orthorhombic Hf(SO4)2 in #62 | r2SCAN+rVV10 | formation energy from the elements -2.11 eV per atom